First-principles data

Task: estimate the DFT-PBEsol result for Sn-site Ga (Ga_{Sn}) in In3Sn (P4/mmm) (1 in 8) (remark: doubtful: the cells may differ in a second way, such as a distortion that only some of them made, so their differences needn't come from the stated change).
Answer: lattice constant a 4.868 Å and lattice constant c 4.306 Å

Q: What does DFT-r2SCAN give for Si-site Ge (Ge_{Si}) in VSi2 (vanadium disilicide) (I4/mmm) (1 in 18)?
A: The lattice constant a is 3.127 Å, the lattice constant c is 7.766 Å, the mean distance from the doped site to its 10 nearest neighbours is 2.591 Å and the change in volume per atom is 0.820 %.

Q: What does DFT-r2SCAN give for ThPbI6 (P-31c)?
A: The lattice constant a is 7.744 Å and the lattice constant c is 14.27 Å.

Task: estimate the DFT-HSE06 result for Sb substituting for Te (10-fold site) in La2STe2 (Cmc21) (1 in 12).
Answer: lattice constant a 4.556 Å, lattice constant b 17.70 Å, lattice constant c 8.275 Å, mean distance from the doped site to its 10 nearest neighbours 3.529 Å and change in volume per atom 0.026 %

Q: What does DFT-HSE06 give for W substituting for V in LaVO4 (P21/c) (1 in 4)?
A: The lattice constant a is 6.806 Å, the lattice constant b is 7.291 Å, the lattice constant c is 8.172 Å, the mean distance from the doped site to its 4 nearest neighbours is 1.796 Å and the change in volume per atom is 1.177 %.

Q: What does DFT-r2SCAN give for SrRh2O6 (P-31m)?
A: The lattice constant a is 5.184 Å and the lattice constant c is 5.337 Å.

Task: estimate the DFT-PBEsol result for Ba-site Eu (Eu_{Ba}) in BaPt4In (F-43m) (1 in 4).
Answer: lattice constant a 7.690 Å, mean distance from the doped site to its 16 nearest neighbours 3.175 Å and change in volume per atom -1.337 %

Task: estimate the DFT-r2SCAN result for Ni substituting for Co (site 2 of 2) in Hf3Zr3Co4Si6 (Amm2) (1 in 12).
Answer: lattice constant a 12.80 Å, lattice constant b 3.817 Å, lattice constant c 9.957 Å, mean distance from the doped site to its 4 nearest neighbours 2.327 Å and change in volume per atom 0.044 %

Task: estimate the DFT-r2SCAN result for In6PAs2Sb3 (Cm).
Answer: lattice constant a 23.10 Å, lattice constant b 4.466 Å and lattice constant c 7.723 Å

Task: estimate the DFT-HSE06 result for Cs3FeBr5 (I4/mcm).
Answer: lattice constant a 9.844 Å and lattice constant c 15.36 Å
In experiments on it, a = 9.6, c = 15.35 Å (Cs3CoCl5 type, powder, X-ray diffraction).

Task: estimate the DFT-r2SCAN result for TiPtNiZn (I-4m2).
Answer: lattice constant a 3.853 Å and lattice constant c 7.285 Å

Q: What does DFT-r2SCAN give for Ca2PtPd (Fm-3m)?
A: The lattice constant a is 6.954 Å, the density is 7.539 g/cm³, the mean distance to the nearest neighbour is 3.011 Å and the shortest distance between two atoms is 3.011 Å.

Task: estimate the DFT-r2SCAN result for Ba2GeO2Te2 (P21/m).
Answer: lattice constant a 7.175 Å, lattice constant b 6.491 Å and lattice constant c 8.331 Å

Task: estimate the DFT-r2SCAN result for Au3Ag2In (P2/m).
Answer: lattice constant a 4.300 Å, lattice constant b 7.776 Å, lattice constant c 6.785 Å, density 14.07 g/cm³, mean distance to the nearest neighbour 2.881 Å and β of the conventional cell 106.6 °

Task: estimate the DFT-PBEsol result for B-site Se (Se_{B}) (3-fold site) in UFe2B6 (Immm) (1 in 18).
Answer: lattice constant a 3.130 Å, lattice constant b 6.152 Å, lattice constant c 8.329 Å, mean distance from the doped site to its 3 nearest neighbours 2.055 Å and change in volume per atom 5.406 %

Task: estimate the DFT-r2SCAN result for KRb2Pb2Cl8 (P-1).
Answer: lattice constant a 8.635 Å, lattice constant b 9.056 Å, lattice constant c 9.305 Å, density 2.768 g/cm³, mean distance to the nearest neighbour 2.859 Å and mean distance from Pb to its 6 nearest neighbours 2.830 Å

Q: What does DFT-r2SCAN give for LaSbO4 (C2/c)?
A: The lattice constant a is 7.200 Å, the lattice constant b is 11.35 Å and the lattice constant c is 5.107 Å.

Task: estimate the DFT-r2SCAN result for Bi substituting for Si (next to 1 Co, 7 Sc and 1 Si) in Sc2CoSi2 (C2/m) (25% Bi).
Answer: lattice constant a 10.08 Å, lattice constant b 3.997 Å, lattice constant c 9.904 Å, mean distance from the doped site to its 9 nearest neighbours 2.910 Å and change in volume per atom 8.527 %

Task: estimate the DFT-r2SCAN result for In-site As (As_{In}) in chalcopyrite silver indium sulfide (1 in 10).
Answer: lattice constant a 5.895 Å, lattice constant c 11.33 Å, mean distance from the doped site to its 4 nearest neighbours 2.481 Å and change in volume per atom -0.025 %

Q: What does DFT-r2SCAN give for KLaNb2O6 (I-42m)?
A: The lattice constant a is 5.675 Å, the lattice constant c is 8.076 Å, the density is 5.872 g/cm³, the mean distance to the nearest neighbour is 2.154 Å and the shortest distance between two atoms is 2.019 Å.

Q: What does DFT-PBEsol give for InCu3O2 (Cmce)?
A: The lattice constant a is 5.849 Å, the lattice constant b is 7.359 Å, the lattice constant c is 8.657 Å, the density is 6.016 g/cm³, the mean distance to the nearest neighbour is 1.929 Å and the shortest distance between two atoms is 1.821 Å.

Task: estimate the DFT-r2SCAN result for Pd3Cu5 (Cmmm).
Answer: lattice constant a 7.028 Å, lattice constant b 7.664 Å, lattice constant c 3.833 Å, density 10.25 g/cm³, mean distance to the nearest neighbour 2.574 Å and mean distance from Cu to its 12 nearest neighbours 2.634 Å

Task: estimate the DFT-r2SCAN result for SrCaCuN (Cmcm).
Answer: lattice constant a 3.747 Å, lattice constant b 19.36 Å, lattice constant c 4.716 Å, density 3.986 g/cm³, mean distance to the nearest neighbour 2.487 Å and mean distance from Sr to its 2 nearest neighbours 2.585 Å

Q: What does DFT-r2SCAN give for Te-site Se (Se_{Te}) in MgPd5Te (P4/mmm) (1 in 4)?
A: The lattice constant a is 4.021 Å, the lattice constant c is 7.248 Å, the mean distance from the doped site to its 8 nearest neighbours is 2.597 Å and the change in volume per atom is -1.323 %.